At the HSE06 level, manganese in an interstitial position (Mn_i) in cubic Al4 As1 Sb3 (space group No. 215) (ordered phase of the alloy) (remark: a lower state may be missing; spin-orbit coupling matters here, and is left out; a less sure level; less sure for a partly filled d or f shell; this method missed its lab check) shows an ε(2+/+) − E_v of 0.94 eV, an E_c − ε(2+/+) of 0.49 eV, an ε(+/0) − E_v of 1.41 eV and an E_c − ε(+/0) of 0.01 eV.

At the DD-r²SCAN level, magnesium at the aluminum position (Mg_Al) in rhombohedral perovskite LaAlO3 (overall spin moment 1 μB when the defect charge is 0, 0 μB when it is -1) shows an ε(0/-) − E_v of 0.70 eV and an E_c − ε(0/-) of 5.54 eV.

According to HSE06, N on O's site next to a vacancy of Zn in wurtzite ZnO (space group P63mc) (net spin 0 μB at charge +3 and 1 μB at charge +2, in a metastable form at charge +2) (remark: it has rearranged away from the named sites; the same atoms are lower as another defect; one charge is never the lowest (negative U)) has an ε(3+/2+) − E_v of 1.33 eV and an E_c − ε(3+/2+) of 1.21 eV.

At the DD-RSH-CAM level, Ir on W's site in WO3 (space group P21/c) (remark: spin-orbit coupling matters here, and is left out; less sure for a partly filled d or f shell) shows an ε(2+/+) − E_v of 1.23 eV, an E_c − ε(2+/+) of 2.63 eV, an ε(+/0) − E_v of 1.71 eV, an E_c − ε(+/0) of 2.15 eV, an ε(0/-) − E_v of 2.00 eV and an E_c − ε(0/-) of 1.86 eV.

At the r2SCAN level, the niobium–magnesium complex (Nb_Zr–Mg_Zr) in monoclinic ZrO2 (space group No. 14) (minimum-energy configuration at every charge state) (remark: its two charges lie on unlike sites or axes; not checked against measurements) shows an ε(-/2-) − E_v of 3.65 eV, a pressure coefficient of the (-1/-2) charge transition level with respect to the valence band edge of 21 meV/GPa and a pressure coefficient of E_C − ε(-1/-2) of -20 meV/GPa.

At the HSE06 level, Re on Ca's site in CaF2 (space group Fm-3m) (remark: spin-orbit coupling matters here, and is left out; less sure for a partly filled d or f shell; the host's gap may be too narrow) shows an ε(3+/2+) − E_v of 3.33 eV, an E_c − ε(3+/2+) of 6.12 eV, an ε(2+/+) − E_v of 4.69 eV, an E_c − ε(2+/+) of 4.75 eV, an ε(+/0) − E_v of 6.75 eV and an E_c − ε(+/0) of 2.69 eV.

According to HSE06, nickel in an interstitial position (Ni_i) in Y3Al5O12 garnet (remark: a lower state may be missing; less sure for a partly filled d or f shell; the host's gap may be too narrow; this method missed its lab check) has an ε(3+/2+) − E_v of 0.43 eV, an E_c − ε(3+/2+) of 5.85 eV, an ε(2+/+) − E_v of 3.20 eV, an E_c − ε(2+/+) of 3.08 eV, an ε(+/0) − E_v of 4.46 eV and an E_c − ε(+/0) of 1.82 eV.

At the DD-PBE0 on r²SCAN geometries level, amorphous HfAl2O5 with one added Co atom (cell average, taking the minimum-energy configuration from each cell) (remark: not checked against measurements; a learned potential made the glass) shows an ε(3+/2+) − E_v of 1.85 eV, an ε(2+/+) − E_v of 4.73 eV, an ε(+/0) − E_v of 5.55 eV and an ε(0/-) − E_v of 5.63 eV.